According to r2SCAN+rVV10, a single Ru adatom on a coherently strained Zn bilayer on a substrate of Cu(100) (remark: this method missed its lab check on metal adatoms; a lower site may have been missed; the added element's arrangement is assumed; one such structure, met by chance) has an adsorption energy from the free atom, once it has entered or rearranged the surface of -6.700 eV.